Calculations on Ga4SbAs3 (space group P63mc) (on the lattice of Ga4SbP3) with r2SCAN yield an average nearest-neighbour interatomic distance of 2.412 Å and a mean bond length between the As site and its 4 nearest neighbours of 2.398 Å.
With r2SCAN, we obtain for trigonal PbHg5S4Se2 (space group P3m1) (fixed PbCd5S4Se2 cell) an average nearest-neighbour interatomic distance of 2.598 Å and a mean bond length between the Hg site and its 4 nearest neighbours of 2.581 Å.
With PBEsol, we obtain for tetragonal Hf2CrRh (space group P4/mmm) (fixed Ti2CrRh cell) an average nearest-neighbour interatomic distance of 2.599 Å and a mean bond length between the Hf site and its 14 nearest neighbours of 2.790 Å.
With r2SCAN, we obtain for hexagonal ScPd6Ge2 (space group P-62m) (fixed ScPd6Sn2 cell) an average nearest-neighbour interatomic distance of 2.643 Å and a mean bond length between the Ge site and its 11 nearest neighbours of 2.831 Å.